First-principles data

Q: What does RPBE on r2SCAN geometries give for vacancy-mediated Fe diffusion in AlIr in Pm-3m, cubic (on Ir's site, paired with a vacancy of Ir) (remark: the same calculation in r2SCAN missed its lab check; may not be converged with the cell's size; an upper bound)?
A: The activation energy of diffusion at a fixed vacancy concentration is 4.39 eV.

Task: estimate the RPBE on r2SCAN geometries result for Ga migration by the vacancy mechanism in VN in P-6m2 (on N's site, paired with a vacancy of N) (remark: the same calculation in r2SCAN missed its lab check; a structure wasn't relaxed in its final electronic state; an upper bound).
Answer: activation energy of diffusion at a fixed vacancy concentration 2.56 eV

Task: estimate the optB86b-vdW on r2SCAN geometries result for vacancy-mediated Mn diffusion in NbB2 in P6/mmm, hexagonal (on Nb's site, paired with a vacancy of Nb) (remark: the same calculation in r2SCAN missed its lab check; an upper bound).
Answer: activation energy of diffusion at a fixed vacancy concentration 5.08 eV

Task: estimate the RPBE on r2SCAN geometries result for vacancy-mediated Ag diffusion in MoP in P-6m2, hexagonal (on P's site, paired with a vacancy of P) (remark: the same calculation in r2SCAN missed its lab check).
Answer: activation energy of diffusion at a fixed vacancy concentration 1.62 eV

Task: estimate the optB86b-vdW on r2SCAN geometries result for vacancy-mediated Sc diffusion in TaN in P-6m2, hexagonal (on Ta's site, paired with a vacancy of Ta) (remark: the same calculation in r2SCAN missed its lab check).
Answer: activation energy of diffusion at a fixed vacancy concentration 3.27 eV

Task: estimate the r2SCAN meta-GGA result for Y migration by the vacancy mechanism in ZrSi2 in Cmcm (on Zr's site, paired with a vacancy of Zr, axes c < a < b) (remark: this method missed its lab check).
Answer: activation energy of diffusion at a fixed vacancy concentration 4.96 eV

Q: What does RPBE on r2SCAN geometries give for Os migration by the vacancy mechanism in TiSi2 in Fddd (on Ti's site, paired with a vacancy of Ti, axes a < b < c) (remark: the same calculation in r2SCAN missed its lab check)?
A: The activation energy of diffusion at a fixed vacancy concentration is 3.78 eV.

Q: What does r2SCAN meta-GGA give for vacancy-mediated Sn diffusion in Al3Ru2 in I4/mmm, tetragonal (starting from Sn on Ru's site and a vacancy of Ru, whose lowest pair has Sn moved to Al's site) (remark: this method missed its lab check; an upper bound)?
A: The activation energy of diffusion at a fixed vacancy concentration is 3.06 eV.

Q: What does RPBE on r2SCAN geometries give for vacancy-mediated Sb diffusion in NiSi in Pnma, orthorhombic (on Si's site, paired with a vacancy of Si, axes b < a < c) (remark: the same calculation in r2SCAN missed its lab check; an upper bound)?
A: The activation energy of diffusion at a fixed vacancy concentration is 0.89 eV.

Q: What does RPBE on r2SCAN geometries give for Ni migration by the vacancy mechanism in NbC in Fm-3m (on C's site, paired with a vacancy of C) (remark: the same calculation in r2SCAN missed its lab check; the ideal crystal is unstable in this method)?
A: The activation energy of diffusion at a fixed vacancy concentration is 2.40 eV.

Task: estimate the r2SCAN meta-GGA result for Bi migration by the vacancy mechanism in TiSi in Pnma (on Si's site, paired with a vacancy of Si, axes b < c < a) (remark: this method missed its lab check; an upper bound).
Answer: activation energy of diffusion at a fixed vacancy concentration 2.44 eV

Q: What does r2SCAN meta-GGA give for Pd migration by the vacancy mechanism in ZrC in Fm-3m (on C's site, paired with a vacancy of C) (remark: this method missed its lab check)?
A: The activation energy of diffusion at a fixed vacancy concentration is 3.09 eV.

Q: What does PBEsol on r2SCAN geometries give for Fe migration by the vacancy mechanism in HfC in Fm-3m (on C's site, paired with a vacancy of C) (remark: the same calculation in r2SCAN missed its lab check)?
A: The activation energy of diffusion at a fixed vacancy concentration is 1.97 eV.

Task: estimate the r2SCAN meta-GGA result for vacancy-mediated Re diffusion in RuSi in Pm-3m, cubic (on Ru's site, paired with a vacancy of Ru) (remark: this method missed its lab check).
Answer: activation energy of diffusion at a fixed vacancy concentration 4.70 eV

Task: estimate the r2SCAN meta-GGA result for vacancy-mediated Sn diffusion in IrSi in Pnma, orthorhombic (on Si's site, paired with a vacancy of Si, axes b < a < c) (remark: this method missed its lab check; an upper bound).
Answer: activation energy of diffusion at a fixed vacancy concentration 1.09 eV

Q: What does r2SCAN meta-GGA give for vacancy-mediated Cr diffusion in AlRu in Pm-3m, cubic (on Ru's site, paired with a vacancy of Ru) (remark: this method missed its lab check; an upper bound)?
A: The activation energy of diffusion at a fixed vacancy concentration is 2.11 eV.